Computed values

Formula & Symmetry & System & Functional & Remark & Result \\
\hline
aqueous oxidation of the Si-P bond of Si(OH)3-PH2 (a cluster model of phosphorus-doped silicon) by H2O2 & - & extra explicit H2O: 3, etchant: 1 mol/L, reaction type: multistep oxidation & ωB97M-V/C-PCM//B3LYP-D4 & this method missed its lab check; in ωB97M-V/SMD it lies below a neighboring minimum, so is no barrier from that side & relative Gibbs energy of TS1 (Si-O bond forming and H transfer, 25 °C, separated reactants taken as zero) 75.6 kJ/mol \\
Co on Hf's site in free-standing monolayer 1T-HfSe2 & - & - & HSE06 hybrid DFT & such sites, shapes and spins missed their lab check & total magnetic moment (spin only) in charge state -2 3 μB; shortest Co–Se interatomic distance at charge -2 2.68 angstrom; net Bader charge of Co in the -2 charge state 0.95 e \\
the reaction Al(CH3)2Cl* + CuI* → Al(CH3)2ClI* + Cu* on Al/Cu-terminated η2-CuAl(001) (axes b < c < a) & - & - & harmonic transition-state theory on RPBE//rev-vdW-DF2 & no saddle was found on the path; further bonds break past the saddle & log10 of the forward rate constant in s⁻¹ at 200 °C, per site at unit coverages 3.0; log10 of the forward rate constant in s⁻¹ at 300 °C, per site at unit coverages 5.0; log10 of the forward rate constant in s⁻¹ at 400 °C, per site at unit coverages 6.5; log10 k$_b$ (s⁻¹ per site, unit coverages) at 300 °C 9.6 \\
diamond cubic elemental silicon & Fd-3m & germanium-platinum pair (GeSi–PtSi), N↑ − N↓ equivalent to 1 μB at q = +1 and 0 μB at q = 0 & r2SCAN meta-GGA & the spin is unsure; the pair isn't bound at some charges; the carrier changes its orbital on the way; from an extrapolated curve; such barriers missed their lab check, and real ones can be far lower & classical h⁺ capture barrier (CCD curve crossing, q$_{initial}$ = 0) 0.05 eV \\
a-InGaZnO (In:Ga:Zn = 1:1:4) & - & O atom (bonded to 1 In and 3 Zn at 2.00 to 2.12 Å), pristine, quenched model 5 & HSE06 on r2SCAN geometries & such values missed their lab check; a learned potential made the glass & ¹⁷O NMR quadrupolar coupling parameter C_Q 3.90 MHz \\
2H-MoSe$_2$ (P63/mmc) substitutionally doped with phosphorus to 3.2×10²⁰ cm⁻³ (1% of the selenium sites) & - & ordered uncharged dopants in a bulk layered crystal, r2SCAN+rVV10-optimized lattice of the undoped material, spin-orbit effects ignored & r2SCAN on r2SCAN+rVV10 geometries & the same calculation in HSE06 missed its lab check & computed energy gap change of the dopant-free host with an equal number of holes in a homogeneous neutralizing background 0.004 eV; optical effective mass for the same hole doping modelled by a uniform neutralising background instead of dopants 0.963 m_0; unscreened plasma energy of the undoped host at the same hole concentration with a jellium background 0.680 eV \\
K_i in amorphous Pd$_{80}$Si$_{20}$ & - & inserted into the largest voids, then relaxed, average over sites & r2SCAN meta-GGA & not checked against measurements; a learned potential made the glass & formation energy in the K-rich limit (bulk K reference) 1.72 eV; solution energy at the easiest hop's saddle against bulk K 3.01 eV \\
acac dissociation from adsorbed Ir(acac)(CO)$_2$ into Ir(CO)$_2$* + acac* on Al-precovered Ir(111) (11.2 Al/nm²) & - & 1.61 nm² cell, acac: acetylacetonate & harmonic transition-state theory on optB88-vdW//rev-vdW-DF2 & the same calculation in rev-vdW-DF2 missed its lab check on clean surfaces' barriers; the surface itself rearranges; a bond is so stretched that an adsorbate may be little more than its pieces; the layer rearranges into a higher form than its reference, and a lower one may exist; it may split as it lands; the search may have missed a lower arrangement of the layer; no saddle was found on the path; may be too fast, as any rise to the separated fragments isn't counted & decadic logarithm of the forward rate coefficient in s⁻¹ at 200 °C 12.8; decadic logarithm of the forward rate coefficient in s⁻¹ at 300 °C 12.9; decadic logarithm of the forward rate coefficient in s⁻¹ at 400 °C 13.0 \\
solid TiZr(C5H11NO2)3(C3H7O)2 (C5H11NO2 has SMILES CN(CC[O-])CC[O-], C3H7O has SMILES CCC[O-]) & - & molecular crystal, C2/c, Z = 4 (primitive cell), ordered model of the disordered structure & rev-vdW-DF2 & - & mean Ti-O bond length 1.943 angstrom; mean Zr-O bond length 2.114 angstrom; mean Ti-N bond length 2.366 angstrom; mean Zr-N bond length 2.440 angstrom; mean bridged Ti-Zr distance 3.460 Å; shortest non-bonded O...H distance between molecules 2.21 angstrom \\
the reaction AlCl2* → AlCl* + Cl* on Rh(111) precovered with 9.9 AlCl per nm² & - & 1.01 nm² cell & optB88-vdW//rev-vdW-DF2 & this method puts whole depositions too far uphill; an adsorbed state may be short-lived; the layer rearranges into a higher form than its reference, and a lower one may exist & energy of reaction with all species adsorbed separately 2.81 eV \\
baddeleyite (zirconium(IV) oxide) & - & cobalt atom occupying a zirconium lattice site (CoZr), charge +1, spin 2, about C1 symmetry, nucleus: O with 1 Co at 1.73 Å and 2 Zr at 2.25 to 2.26 Å, 1.73 Å from the atom with the most spin & HSE06 hybrid DFT & a lower, rearranged state exists; the ground state is unsure & ¹⁷O hyperfine coupling (A$_{xx}$ + A$_{yy}$ + A$_{zz}$)/3 -11.9 MHz; A$_{dip}$(¹⁷O) (A∥ = A$_{iso}$ + 2A_dip) -8.11 MHz; ¹⁷O C$_Q$ -4.12 MHz; η$_Q$ 0.82; Voronoi spin population of the atom 0.336 electrons; spin-up minus spin-down s occupation in the atom's PAW sphere 0.008 electrons \\
In at the coincidence interface between Ru(0001) and bcc Ta(110) & - & solute coverage 1 atom per 0.76 nm², 6:5 coincidence cell, 19.5° rotation, Ta strained 0.2% and -1.8% & r2SCAN meta-GGA & not checked against measurements; an idealized interface, with no sites tried inside the Ta & segregation energy at the most stable site, relative to a substitutional site in bulk Ru (negative = favorable segregation) -0.44 eV \\
clean β-Si$_3$N$_4$(10-10) surface & - & surface N atom (bonded to 3 Si; 2.1 Å below the adsorbate-free surface's top heavy atom) beside reacted AlMe3 (split into CH3Al (on N) and 2 × CH3 (on Si)), 0.76 nm⁻² coverage & r2SCAN+rVV10 & other products may be lower & N-Si bond length (min) 1.71 angstrom; distance from N to its farthest bonded Si neighbor 1.74 angstrom \\
RuF5 adsorbed on Ru(0001) precovered with 7.9 CO per nm² & - & 1.02 nm² cell & RPBE//rev-vdW-DF2 & the same calculation in rev-vdW-DF2 missed its lab check on clean surfaces & adsorption energy E$_{ads}$ (negative = bound) -0.72 eV; adsorption energy penalty vs. the clean surface (positive = weaker binding) 2.10 eV \\
bare GaAs(110) surface & - & C atom (bonded to 3 H and C) of intact adsorbed Pt(MeCp)Me3, 0.74 nm⁻² coverage & r2SCAN ΔSCF on r2SCAN+rVV10 geometries & not checked against measurements; partly dissociated, with a bond stretched by over 18% & core-level C 1s binding-energy shift (relative to C bonded to 3 H and C in gaseous Pt(MeCp)Me3) -0.87 eV; initial-state part of the C 1s shift (relative to C bonded to 3 H and C in gaseous Pt(MeCp)Me3) 0.59 eV; final-state (screening) part of the C 1s shift (relative to C bonded to 3 H and C in gaseous Pt(MeCp)Me3) -1.46 eV \\
atomic I adsorbed on Ni/Si-terminated NiSi(111) precovered with 1.9 dmap per nm² & - & 1.54 nm² cell, dmap: 1-dimethylamino-2-propoxide & RPBE//rev-vdW-DF2 & the same calculation in rev-vdW-DF2 missed its lab check on clean surfaces; the layer has a lower arrangement that the search missed; the clean surface's cell may differ in width & adsorption energy penalty vs. the clean surface (positive = weaker binding) -0.61 eV \\